DFT results

- largely disordered Sc3Nb on amorphous Al2O3 with 2 O/nm² between them: r²SCAN (remark: a learned potential made the glass; this method failed its lab check) EWF 3.089 eV
- crystalline Ru/a-HfSiO4 interface, interfacial oxygen 4.5 nm⁻²: r²SCAN (remark: a learned potential made the glass; this method failed its lab check) EWF 5.468 eV
- largely disordered MgNb on amorphous HfO2 with 4.5 O/nm² between them: r²SCAN (remark: a learned potential made the glass; this method failed its lab check) EWF 3.428 eV
- Hf3Nb on amorphous SiO2: r²SCAN (remark: a learned potential made the glass) EWF 3.743 eV, work function Φ of the detached electrode 3.518 eV, unrelaxed W_sep 2.900 J/m2